{"compound": "ZnSnSe3", "space_group": "R-3", "method": "SevenNet-0 (machine-learned potential)", "single-crystal elastic constant C44 [GPa]": 1.87, "Poisson's ratio (Voigt–Reuss–Hill average)": 0.300}
{"compound": "Cd2Mg2SeTe3", "space_group": "P3m1", "method": "HISS+SOC", "calculated E_gap [eV]": 2.06}
{"compound": "CaSb₂TiO₆", "space_group": "#146", "method": "DFT (r2SCAN)", "lowest ω_opt(Γ) (< 0 if imaginary) [1/cm]": 62.05, "mean high-frequency relative permittivity": 4.470, "isotropically averaged refractive index n(λ → ∞)": 2.114, "n_e − n_o": -0.163}
{"compound": "AlSr₂AsO₆", "space_group": "#225", "system": "uniaxial strain ∥ [111]: +2%, transverse dimensions constant", "method": "DFT (r2SCAN)", "strain energy [meV per atom]": 5.374, "uniaxial tensile stress (negative in compression) [GPa]": 7.862}
{"compound": "CsZnSbCl6", "space_group": "P312", "method": "r²SCAN+D3(BJ)", "ΔE_f [eV/atom]": -1.45}
{"compound": "Ag₂SrSe₂", "space_group": "#164", "method": "DFT (LDA)", "lowest ω_opt(Γ) (< 0 if imaginary) [1/cm]": 50.34}
{"compound": "zinc-blende CdS", "space_group": "F-43m", "method": "QSGW", "calculated E_gap [eV]": 2.64, "lab value": "band gap = 2.42 eV (sphalerite, 298 K)"}
{"compound": "GaZn₂AgSe₄", "space_group": "#121", "method": "Hartree-Fock", "calculated minimum direct energy gap [eV]": 7.923}
{"compound": "RuIr2Ag", "space_group": "P3m1", "method": "MACE-MPA-0 (machine-learned potential)", "cell volume per atom [Å³ per atom]": 15.0}
{"compound": "Zn₃CdMgS₅", "space_group": "#160", "system": "(0001) in-plane biaxial strain of +1%", "method": "DFT (PBEsol)", "lowest ω_opt(Γ) (< 0 if imaginary) [1/cm]": 34.28, "mean high-frequency relative permittivity": 5.713, "isotropically averaged refractive index n(λ → ∞)": 2.390, "n_e − n_o": -0.032}
{"compound": "InAl₃S₄Se₂", "space_group": "#8", "method": "DFT (LDA)", "cell volume per atom [Å³ per atom]": 24.4}
{"compound": "SrBaF₂", "space_group": "#166", "method": "hybrid DFT (HSE06)", "lowest ω_opt(Γ) (< 0 if imaginary) [1/cm]": 73.43}
{"compound": "Li₃PdIr₂", "space_group": "#65", "system": "at the lattice parameters of Ir₂PdZn₃", "method": "hybrid DFT (HSE06)", "lowest ω_opt(Γ) (< 0 if imaginary) [1/cm]": 26.43}
{"compound": "AlLaLi₂O₄", "space_group": "#121", "method": "MACE-MPA-0 (machine-learned potential)", "cell volume per atom [Å³ per atom]": 11.6}
{"compound": "KCsSbF₆", "space_group": "#156", "method": "DFT (PBEsol)", "N(E) within ~0.2 eV of E_F [states/eV per atom]": 0.477, "Voigt–Reuss–Hill shear modulus [GPa]": 7.22, "Hill-averaged Young's modulus [GPa]": 19.42, "single-crystal elastic constant C11 [GPa]": 35.43, "single-crystal elastic constant C12 [GPa]": 23.36, "single-crystal elastic constant C13 [GPa]": 14.62}
{"compound": "HfPtNi2", "space_group": "P4/mmm", "system": "on the lattice of HfPtPd2", "method": "BEEF-vdW", "net spin moment [μ_B/atom]": 0.00}
{"compound": "InPdTi₂", "space_group": "#123", "method": "AM05", "ΔE_f [eV/atom]": -0.37}
{"compound": "Zn₂AgHf", "space_group": "#216", "method": "rSCAN", "cell volume per atom [Å³ per atom]": 16.5}
{"compound": "Ga₅PAs₂Sb₂", "space_group": "#160", "method": "DFT (PBEsol)", "ΔE_f [eV/atom]": -0.20}
{"compound": "GaAlS3", "space_group": "Cc", "system": "+0.5% uniaxial strain along [001]", "method": "DFT (PBEsol)", "cell volume per atom [Å³ per atom]": 21.4}
{"compound": "Zr2Mo3N5", "space_group": "P-6m2", "method": "PET-MAD-S 1.6 (machine-learned potential)", "cell volume per atom [Å³ per atom]": 11.0}
{"compound": "GeSi₃", "space_group": "#115", "method": "Tersoff (force field)", "cell volume per atom [Å³ per atom]": 20.6}
{"compound": "D022 TaPt3", "space_group": "I4/mmm", "method": "EAM (force field)", "single-crystal elastic constant C11 [GPa]": 223.9, "single-crystal elastic constant C12 [GPa]": 232.3, "single-crystal elastic constant C13 [GPa]": 174.7, "single-crystal elastic constant C33 [GPa]": 172.6, "single-crystal elastic constant C44 [GPa]": 41.00}
{"compound": "AgMgCsS₂", "space_group": "#67", "system": "(010) in-plane biaxial strain of -3%", "method": "DFT (PBEsol)", "calculated minimum direct energy gap [eV]": 2.028}